Simulation summary

Ga2ZnNi9 [P4/mmm] / PBEsol+DMFT / maximum long-time d-shell magnetic moment in the paramagnetic phase: 0.231 μB / max. instantaneous d moment: 1.011 μB / quasiparticle mass enhancement: 1.802
Pt6CoFe5 [Immm] / PBEsol+DMFT / maximum long-time d-shell magnetic moment in the paramagnetic phase: 2.614 μB / max. instantaneous d moment: 2.838 μB